Relaxed structures from a DFT study of N on C's site next to Sc on Si's site in SiC (P63mc)

They can include metastable forms and reference structures, such as a clean host or a free molecule. Learned potentials proposed many of the starting structures, and made any amorphous part.

A periodic cell (C79NScSi79), relaxed in HSE06:
160
Lattice="-6.1457 10.6446 0 7.6821 -2.6612 -10.0564 -12.2914 -5.3223 0" pbc="T T T"
Si -3.094 -5.312 -10.053
Si -1.535 -2.659 -10.054
Si 7.659 -2.658 -10.054
Si 4.613 -2.646 -10.053
Si 3.067 -0.011 -10.055
Si 6.14 0.005 -10.054
Si 4.605 2.642 -10.053
C -6.149 -5.319 -8.167
C -3.078 -5.321 -8.168
C -7.683 -2.666 -8.166
C -4.611 -2.66 -8.168
C -1.533 -2.665 -8.171
C 1.536 -2.669 -8.175
C 4.61 -2.655 -8.166
C -9.213 0.004 -8.177
C -6.147 -0.002 -8.173
C -3.068 -0.003 -8.172
C 0.002 -0.002 -8.172
C 3.072 -0.005 -8.166
C -10.757 2.666 -8.169
C -7.669 2.672 -8.201
C -1.529 2.66 -8.171
C 1.544 2.661 -8.169
C -6.147 5.304 -8.197
C -3.068 5.323 -8.172
C 0.003 5.324 -8.172
C -4.606 2.659 -8.035
Si -9.215 1.778 -7.555
Si -4.618 -6.204 -7.533
Si 0 -3.555 -7.549
Si -6.146 -3.549 -7.535
Si -3.074 -3.545 -7.542
Si -7.679 -0.888 -7.545
Si -4.607 -0.882 -7.545
Si -1.537 -0.888 -7.542
Si 1.533 -0.892 -7.544
Si 4.61 -0.884 -7.533
Si -6.133 1.773 -7.529
Si -3.072 1.775 -7.53
Si 0.002 1.775 -7.543
Si 3.072 1.772 -7.54
Si -7.685 4.436 -7.545
Si -4.601 4.424 -7.527
Si -1.534 4.432 -7.543
Si 1.538 4.437 -7.546
Si -3.072 7.093 -7.544
Si -0.002 7.096 -7.541
C -3.074 -3.547 -5.653
C -10.756 -0.884 -5.654
C -7.685 -0.887 -5.653
C -4.61 -0.881 -5.654
C -1.537 -0.89 -5.651
C 1.532 -0.891 -5.652
C -12.293 1.776 -5.653
C -9.215 1.779 -5.666
C 0.002 1.774 -5.651
C -7.679 4.433 -5.658
C -6.148 7.091 -5.657
C -3.076 7.097 -5.655
C -7.683 -6.204 -5.636
C -9.222 -3.548 -5.649
C -6.148 -3.548 -5.638
C -6.162 1.766 -5.637
C -3.059 1.767 -5.634
C -10.765 4.443 -5.635
C -1.537 4.436 -5.649
C -4.61 4.451 -5.636
Si -6.154 -5.315 -4.993
Si -7.687 -2.656 -5.037
Si -4.607 -2.652 -5.035
Si -1.537 -2.663 -5.03
Si -9.219 0.005 -5.037
Si -6.149 -0.001 -5.026
Si -3.07 0.001 -5.025
Si -0.005 0 -5.032
Si 3.064 0 -5.036
Si -10.752 2.66 -5.037
Si -7.683 2.66 -5.025
Si -4.609 2.66 -5.042
Si -1.534 2.661 -5.024
Si 1.533 2.665 -5.033
Si -9.213 5.322 -5.034
Si -6.144 5.322 -5.023
Si -3.073 5.324 -5.025
Si -0.002 5.324 -5.029
Si -4.611 7.979 -5.033
Si -1.542 7.98 -5.035
C -4.606 -2.648 -3.159
C -9.22 0.007 -3.151
C -13.84 2.652 -3.159
C -10.745 2.657 -3.162
C -9.206 5.317 -3.159
C -9.24 -5.32 -3.145
C -10.762 -2.656 -3.145
C -7.694 -2.648 -3.146
C -12.292 0.004 -3.142
C -6.148 -0.005 -3.14
C -3.074 0.001 -3.141
C -0.01 0 -3.146
C -7.683 2.661 -3.141
C -4.611 2.657 -3.148
C -1.536 2.664 -3.139
C -12.311 5.334 -3.057
C -6.144 5.321 -3.141
C -3.073 5.318 -3.141
C -7.683 7.982 -3.142
C -4.612 7.982 -3.145
Si -10.779 -4.429 -2.521
Si -7.743 -4.402 -2.544
Si -12.298 -1.768 -2.511
Si -9.233 -1.759 -2.521
Si -6.141 -1.777 -2.522
Si -3.069 -1.768 -2.509
Si -13.833 0.881 -2.509
Si -10.754 0.889 -2.512
Si -7.682 0.888 -2.515
Si -4.611 0.885 -2.515
Si -1.543 0.891 -2.513
Si -15.364 3.543 -2.525
Si -12.292 3.495 -2.513
Si -9.218 3.549 -2.515
Si -6.143 3.546 -2.514
Si -3.078 3.544 -2.514
Si -10.706 6.237 -2.512
Si -7.675 6.207 -2.508
Si -4.606 6.206 -2.514
Si -6.148 8.87 -2.514
C -12.285 3.335 -0.689
N -14.074 6.347 -0.725
C -10.562 6.309 -0.688
C -10.794 -4.424 -0.628
C -12.301 -1.77 -0.621
C -9.24 -1.758 -0.628
C -6.156 -1.811 -0.63
C -13.848 0.852 -0.619
C -10.737 0.859 -0.622
C -7.679 0.881 -0.623
C -4.617 0.875 -0.622
C -1.542 0.9 -0.622
C -9.212 3.546 -0.625
C -6.139 3.547 -0.621
C -3.084 3.534 -0.621
C -15.341 3.575 -0.633
C -7.635 6.208 -0.619
C -4.59 6.216 -0.622
C -9.196 8.907 -0.619
C -6.138 8.877 -0.623
Sc -12.33 5.343 -0.111
Si -7.73 -2.624 -0.018
Si -12.292 0.001 0
Si -6.15 -0.014 -0.003
Si -13.821 2.621 -0.005
Si -10.746 2.63 -0.006
Si -16.892 2.669 -0.004
Si -7.679 2.661 -0.002
Si -15.429 5.344 -0.02
Si -9.179 5.332 -0.006
Si -6.122 5.324 0.001
Si -10.714 7.994 -0.004
Si -7.674 7.984 -0.002

A periodic cell (C79NScSi79), relaxed in DD-r2SCAN (15.1% exact exchange):
160
Lattice="-6.1389 10.6329 0 7.6736 -2.6582 -10.0476 -12.2778 -5.3164 0" pbc="T T T"
Si -3.091 -5.306 -10.044
Si -1.535 -2.656 -10.045
Si 7.651 -2.654 -10.045
Si 4.607 -2.643 -10.043
Si 3.063 -0.011 -10.045
Si 6.132 0.005 -10.045
Si 4.6 2.64 -10.044
Si 1.557 2.66 -10.046
C -6.142 -5.313 -8.159
C -3.075 -5.315 -8.161
C -7.675 -2.663 -8.158
C -4.606 -2.657 -8.161
C -1.532 -2.661 -8.163
C 1.533 -2.666 -8.168
C 4.604 -2.652 -8.158
C -9.204 0.004 -8.169
C -6.14 -0.002 -8.166
C -3.065 -0.003 -8.164
C 0.002 -0.002 -8.164
C 3.068 -0.004 -8.159
C -10.746 2.664 -8.162
C -7.661 2.67 -8.193
C -1.527 2.658 -8.164
C 1.541 2.658 -8.162
C -6.141 5.298 -8.191
C -3.065 5.317 -8.164
C 0.003 5.318 -8.165
C -4.601 2.656 -8.028
Si -4.613 -6.197 -7.526
Si -0.001 -3.551 -7.542
Si -6.14 -3.545 -7.528
Si -3.071 -3.54 -7.535
Si -7.671 -0.887 -7.538
Si -4.602 -0.881 -7.537
Si -1.535 -0.886 -7.535
Si 1.531 -0.89 -7.537
Si 4.604 -0.883 -7.526
Si -9.205 1.776 -7.547
Si -6.126 1.772 -7.523
Si -3.07 1.774 -7.524
Si 0.001 1.773 -7.536
Si 3.068 1.77 -7.533
Si -7.677 4.431 -7.539
Si -4.596 4.418 -7.521
Si -1.533 4.427 -7.536
Si 1.536 4.432 -7.539
Si -3.069 7.085 -7.536
Si -0.002 7.088 -7.534
C -9.206 1.777 -5.66
C -7.671 4.428 -5.653
C -6.142 7.084 -5.651
C -7.675 -6.197 -5.631
C -9.212 -3.544 -5.644
C -6.142 -3.544 -5.632
C -3.071 -3.543 -5.648
C -10.744 -0.883 -5.648
C -7.677 -0.886 -5.648
C -4.606 -0.88 -5.649
C -1.536 -0.889 -5.645
C 1.529 -0.889 -5.647
C -12.28 1.774 -5.647
C -6.155 1.765 -5.632
C -3.056 1.766 -5.629
C 0.001 1.772 -5.645
C -10.753 4.438 -5.63
C -4.606 4.446 -5.631
C -1.536 4.431 -5.644
C -3.073 7.089 -5.65
Si -6.147 -5.309 -4.989
Si -7.679 -2.653 -5.032
Si -1.536 -2.659 -5.025
Si -4.602 -2.649 -5.029
Si -9.209 0.005 -5.032
Si -6.142 0 -5.022
Si -3.067 0.001 -5.021
Si -0.005 0 -5.027
Si 3.06 0 -5.031
Si -10.741 2.657 -5.031
Si -7.674 2.657 -5.021
Si -4.604 2.657 -5.036
Si -1.534 2.658 -5.02
Si 1.531 2.662 -5.028
Si -9.203 5.317 -5.028
Si -6.137 5.316 -5.019
Si -3.071 5.318 -5.02
Si -0.003 5.318 -5.024
Si -4.607 7.971 -5.028
Si -1.54 7.971 -5.03
C -4.601 -2.645 -3.156
C -13.825 2.649 -3.156
C -10.734 2.655 -3.159
C -9.197 5.311 -3.156
C -9.23 -5.314 -3.142
C -10.751 -2.653 -3.141
C -7.686 -2.646 -3.143
C -12.279 0.004 -3.139
C -9.21 0.007 -3.148
C -6.142 -0.005 -3.137
C -3.071 0.001 -3.138
C -0.01 0 -3.143
C -7.674 2.659 -3.139
C -4.607 2.655 -3.144
C -1.535 2.662 -3.136
C -12.298 5.329 -3.052
C -6.137 5.316 -3.138
C -3.07 5.313 -3.139
C -7.674 7.973 -3.139
C -4.607 7.974 -3.142
Si -10.768 -4.424 -2.518
Si -7.736 -4.396 -2.54
Si -12.285 -1.766 -2.509
Si -9.223 -1.756 -2.518
Si -6.135 -1.775 -2.52
Si -3.066 -1.765 -2.507
Si -13.818 0.88 -2.507
Si -10.742 0.888 -2.509
Si -7.674 0.887 -2.512
Si -4.606 0.884 -2.513
Si -1.542 0.891 -2.51
Si -15.347 3.54 -2.523
Si -12.279 3.491 -2.509
Si -9.208 3.545 -2.513
Si -6.137 3.542 -2.511
Si -3.075 3.54 -2.511
Si -10.694 6.23 -2.507
Si -7.666 6.2 -2.506
Si -4.601 6.2 -2.511
Si -6.141 8.861 -2.512
C -12.272 3.331 -0.688
N -14.062 6.342 -0.725
C -10.551 6.303 -0.687
C -10.782 -4.419 -0.627
C -12.287 -1.768 -0.62
C -9.23 -1.756 -0.627
C -6.15 -1.809 -0.63
C -13.833 0.852 -0.618
C -10.726 0.858 -0.621
C -7.671 0.88 -0.623
C -4.612 0.875 -0.621
C -1.541 0.899 -0.621
C -9.203 3.542 -0.624
C -6.133 3.544 -0.62
C -3.081 3.531 -0.62
C -15.325 3.572 -0.632
C -7.627 6.202 -0.619
C -4.586 6.209 -0.622
C -9.187 8.897 -0.618
C -6.132 8.867 -0.622
Sc -12.317 5.338 -0.112
Si -7.722 -2.621 -0.018
Si -12.279 0.001 0.001
Si -6.144 -0.013 -0.002
Si -13.805 2.62 -0.005
Si -10.735 2.628 -0.006
Si -16.874 2.666 -0.003
Si -7.671 2.658 -0.002
Si -15.412 5.339 -0.02
Si -9.17 5.327 -0.006
Si -10.703 7.984 -0.004
Si -7.666 7.975 -0.002

A periodic cell (C79NScSi79), relaxed in r2SCAN:
160
Lattice="-6.1558 10.6621 0 7.6947 -2.6655 -10.0771 -12.3115 -5.3311 0" pbc="T T T"
Si -3.099 -5.32 -10.074
Si -1.539 -2.663 -10.074
Si 4.62 -2.651 -10.073
Si 7.672 -2.662 -10.074
Si 3.072 -0.01 -10.075
Si 6.149 0.005 -10.075
Si 4.613 2.648 -10.074
Si 1.561 2.668 -10.076
C -6.159 -5.328 -8.184
C -3.084 -5.329 -8.185
C -7.696 -2.67 -8.183
C -4.618 -2.665 -8.185
C -1.536 -2.668 -8.188
C 1.538 -2.673 -8.192
C 4.617 -2.66 -8.183
C -9.229 0.004 -8.193
C -6.157 -0.002 -8.19
C -3.073 -0.003 -8.189
C 0.002 -0.001 -8.189
C 3.076 -0.004 -8.184
C -10.775 2.671 -8.186
C -7.683 2.677 -8.217
C -1.532 2.665 -8.188
C 1.545 2.666 -8.187
C -6.158 5.313 -8.214
C -3.074 5.332 -8.189
C 0.003 5.333 -8.189
C -4.613 2.664 -8.05
Si -6.157 -3.554 -7.551
Si -3.079 -3.55 -7.557
Si -0.001 -3.56 -7.564
Si -7.692 -0.889 -7.56
Si -4.615 -0.883 -7.56
Si -1.54 -0.889 -7.557
Si 1.536 -0.893 -7.56
Si -9.231 1.781 -7.569
Si 0.001 1.778 -7.558
Si 3.076 1.775 -7.555
Si -7.698 4.444 -7.561
Si -1.538 4.44 -7.558
Si 1.54 4.444 -7.561
Si -3.077 7.104 -7.559
Si -0.002 7.107 -7.556
Si -4.626 -6.214 -7.549
Si 4.617 -0.886 -7.549
Si -6.143 1.777 -7.545
Si -3.078 1.779 -7.546
Si -4.609 4.431 -7.544
C -9.238 -3.554 -5.661
C -3.079 -3.553 -5.664
C -10.774 -0.885 -5.665
C -7.698 -0.888 -5.665
C -4.618 -0.882 -5.666
C -1.54 -0.891 -5.662
C 1.534 -0.892 -5.663
C -12.314 1.778 -5.664
C -9.231 1.782 -5.676
C 0.001 1.777 -5.662
C -7.692 4.44 -5.67
C -1.54 4.443 -5.661
C -6.159 7.103 -5.668
C -3.081 7.109 -5.667
C -7.696 -6.215 -5.648
C -6.159 -3.553 -5.65
C -6.172 1.769 -5.649
C -3.065 1.771 -5.646
C -10.783 4.45 -5.647
C -4.618 4.458 -5.648
Si -4.617 2.665 -5.05
Si -6.164 -5.324 -5.004
Si -7.7 -2.66 -5.047
Si -4.615 -2.656 -5.044
Si -1.54 -2.667 -5.039
Si -9.235 0.005 -5.047
Si -6.159 0 -5.036
Si -3.076 0.001 -5.035
Si -0.005 0 -5.042
Si 3.069 0 -5.046
Si -10.771 2.665 -5.045
Si -7.695 2.664 -5.035
Si -1.538 2.665 -5.034
Si 1.535 2.669 -5.042
Si -9.229 5.331 -5.043
Si -6.154 5.331 -5.034
Si -3.079 5.333 -5.035
Si -0.003 5.333 -5.039
Si -4.619 7.993 -5.043
Si -1.544 7.993 -5.044
C -9.255 -5.328 -3.152
C -10.78 -2.66 -3.151
C -7.707 -2.653 -3.153
C -4.614 -2.652 -3.165
C -9.235 0.006 -3.158
C -0.01 0 -3.152
C -13.863 2.657 -3.165
C -10.763 2.662 -3.168
C -4.619 2.662 -3.153
C -9.222 5.326 -3.165
C -4.62 7.996 -3.151
C -12.313 0.004 -3.148
C -6.159 -0.005 -3.147
C -3.079 0.001 -3.148
C -7.695 2.666 -3.148
C -1.539 2.669 -3.145
C -12.332 5.343 -3.063
C -6.154 5.33 -3.148
C -3.079 5.327 -3.148
C -7.695 7.995 -3.148
Si -10.797 -4.436 -2.525
Si -7.756 -4.409 -2.548
Si -12.319 -1.771 -2.516
Si -9.248 -1.762 -2.526
Si -6.152 -1.78 -2.527
Si -3.075 -1.77 -2.514
Si -13.856 0.882 -2.515
Si -10.771 0.89 -2.517
Si -7.695 0.889 -2.52
Si -4.619 0.887 -2.52
Si -1.546 0.893 -2.518
Si -12.313 3.501 -2.516
Si -3.083 3.55 -2.519
Si -15.389 3.55 -2.53
Si -9.233 3.555 -2.52
Si -6.153 3.552 -2.519
Si -10.725 6.247 -2.515
Si -7.687 6.217 -2.513
Si -4.614 6.217 -2.519
Si -6.158 8.885 -2.519
C -12.305 3.342 -0.69
C -10.581 6.319 -0.689
N -14.1 6.36 -0.727
C -10.811 -4.432 -0.629
C -12.321 -1.773 -0.622
C -9.255 -1.761 -0.629
C -6.166 -1.814 -0.632
C -13.871 0.855 -0.62
C -10.755 0.861 -0.623
C -7.692 0.883 -0.625
C -4.624 0.877 -0.623
C -1.545 0.901 -0.623
C -3.089 3.541 -0.622
C -15.367 3.581 -0.634
C -9.228 3.552 -0.626
C -6.15 3.554 -0.623
C -7.649 6.218 -0.62
C -4.598 6.226 -0.624
C -9.213 8.92 -0.62
C -6.149 8.892 -0.624
Sc -12.352 5.353 -0.109
Si -7.742 -2.628 -0.017
Si -12.313 0.001 0.001
Si -6.161 -0.013 -0.002
Si -13.843 2.628 -0.005
Si -10.764 2.636 -0.005
Si -16.92 2.673 -0.003
Si -7.692 2.666 -0.002
Si -9.196 5.341 -0.005
Si -15.454 5.353 -0.019
Si -10.734 8.005 -0.004
Si -7.687 7.997 -0.002
